First-principles data

With r²SCAN, we obtain for Sr₂Y₂CP₂ (R3̄m) a crystal density of 3.66 g/cc, a formation energy with respect to competing phases of 282 meV/atom, a cohesive energy (E_coh) of 4.59 eV per atom and a D(EF) of 0.26 per eV per atom.

Calculations on the (101̄) LiSi₂N₃ surface (Cc) with r²SCAN yield a γ_surf of 2.32 J/m^2.